Calculated properties

* Fe7(BF4)2F19 [R-3]: r²SCAN+U calculated lowest direct bandgap 0.47 eV
* orthorhombic MnB2O4 [Pbcn]: r²SCAN+U+rVV10 calculated lowest direct bandgap 4.17 eV
* trigonal ZrGaAuO4 [P31m]: r²SCAN calculated lowest direct bandgap 0.33 eV
* AgBi2Te4 [P-1]: r²SCAN+rVV10 calculated lowest direct bandgap 0.32 eV
* orthorhombic Al24CaO36 [Amm2]: HSE calculated lowest direct bandgap 3.31 eV, density 3.50 g/cm³, energy above the convex hull of competing phases 53 meV per atom
* CuFeO2 [P42/mmc]: HSE calculated lowest direct bandgap 2.50 eV, density 4.40 g/cm³, energy above the convex hull of competing phases 63 meV per atom; vs measured: CuFeO2 (delafossite, R-3m): density 5.41 g/cm³ (natural mineral)
* orthorhombic ScBO3 [Cmcm]: HSE calculated lowest direct bandgap 5.75 eV
* monoclinic RuMnBaH6 [Cc]: HSE calculated lowest direct bandgap 2.57 eV
* hexagonal ScHS [P-6m2]: HSE calculated lowest direct bandgap 1.70 eV
* YCr2ZrO6 [P21]: HSE calculated lowest direct bandgap 1.36 eV
* tetragonal MgLiKTe2 [I-4m2]: HSE calculated lowest direct bandgap 3.21 eV
* SmMn2InSi2O10 [C2]: HSE (remark: 4f levels left out) calculated lowest direct bandgap 3.61 eV, calculated E_gap with SO coupling 3.51 eV
* tetragonal Ga4In5Cs3 [I-4m2]: r²SCAN+rVV10 calculated lowest direct bandgap 0.56 eV
* X1-Sm2SiO5: r²SCANh (remark: 4f levels left out) calculated lowest direct bandgap 6.42 eV
* triclinic SnIn2O5 [P-1]: r²SCAN+rVV10 calculated lowest direct bandgap 1.40 eV
* Hf2ON2 [Immm]: HSE calculated lowest direct bandgap 1.91 eV, density 9.79 g/cm³, energy above the convex hull of competing phases 132 meV per atom